Al2B4As3PSb2 (Cm) was studied in PET-OMat-S (machine-learned potential), where its bulk modulus equals 90 GPa.
Mg2ZrRh4Ge (P4/mmm) was studied in HSE06 hybrid DFT, where its bulk modulus equals 175 GPa.
Within DFT (PBEsol), intermetallic Ir₃Ga (No. 140) is found to have a bulk modulus of 308 GPa.
Within MACE-MPA-0 (machine-learned potential), intermetallic MnRh₂Al₃ (No. 123) is found to have a bulk modulus of 137 GPa.
Within DFT (PBEsol), In₃AgAs₂Se₂ (No. 115) is found to have a bulk modulus of 55 GPa.
Within DFT (PBEsol), intermetallic RuCu₃Al₂ (No. 65) is found to have a bulk modulus of 163 GPa.
barium calcium arsenide (Ba₃Ca₂As₄) (No. 12) was studied in PET-MAD-S 1.6 (machine-learned potential), where its bulk modulus equals 34 GPa.
Cs₂N₃I (No. 127) was studied in PET-MAD-S 1.6 (machine-learned potential), where its bulk modulus equals 15 GPa.
silver boride (Ag₂B) (No. 194) was studied in DFT (PBEsol), where its bulk modulus equals 128 GPa.
Pb₂Sn₂S₂TeSe (No. 6) was studied in rVV10, where its bulk modulus equals 28 GPa.
Within MACE-MPA-0 (machine-learned potential), Mg3ZrAg4 (P4/mmm) is found to have a bulk modulus of 64 GPa.
Within SevenNet-0 (machine-learned potential), Cd₃Mg₂Se₃Te₂ (No. 160) is found to have a bulk modulus of 40 GPa.
In₂SSe₂ (No. 8) was studied in DFT (PBEsol), where its bulk modulus equals 25 GPa.
Within PET-OMAD-S (machine-learned potential), intermetallic Ta₈Al (No. 139) is found to have a bulk modulus of 177 GPa.
In₄PAs₃ (No. 121) was studied in GFN1-xTB (tight binding), where its bulk modulus equals 56 GPa.
Within PET-MAD-S 1.6 (machine-learned potential), magnesium rhodium carbide (Mg₂Rh₆C) (No. 225) is found to have a bulk modulus of 201 GPa.
Within DFT (PBEsol), TlCu₂BSe₄ (No. 82) is found to have a bulk modulus of 72 GPa.
Within PET-OMAD-S (machine-learned potential), intermetallic Ti₂TaAl₃ (No. 164) is found to have a bulk modulus of 120 GPa.
TiCrC2 (R3m) was studied in DFT (PBEsol), where its bulk modulus equals 308 GPa.
Within PET-OMat-S (machine-learned potential), lithium strontium antimonide (Li₄SrSb₂) (No. 166) is found to have a bulk modulus of 30 GPa.
Within DFT (PBEsol), IrNiSi4 (R-3m) is found to have a bulk modulus of 176 GPa.
intermetallic Sc₃Ru₂Ir (No. 123) was studied in SevenNet-0 (machine-learned potential), where its bulk modulus equals 150 GPa.
Within PET-MAD-S 1.6 (machine-learned potential), Cu2HgTiSSe3 (Cm) is found to have a bulk modulus of 65 GPa.
Within PET-OMAD-S (machine-learned potential), TiPtSi (F-43m) is found to have a bulk modulus of 179 GPa.